Simulation summary

At the r2SCAN+rVV10 level, the band of the Si-O stretch of O bonded to Hf and Si (mixed with the umbrella of SiH3 bonded to O; antisymmetric Hf-O stretch of O bonded to Hf and Si; the lower in wavenumber of 2 such; one mode per cell) at the reacting site after the step Hf-O-H* + SiH3(NiPr2) → Hf-O-SiH3* + HNiPr2 (earlier: HfCl4 binds at O-H and loses Cl as HCl, then H2O replaces the grafted group's Cl with OH, releasing HCl (three times)) on low-cristobalite SiO2(101) (single-silanol coverage: 4.9 nm⁻²) (A_cell = 1.6 nm²) (remark: not checked against measurements; the product may have lower forms) shows an absolute IR intensity A per cell (E-field perpendicular to the surface) of 360 km/mol.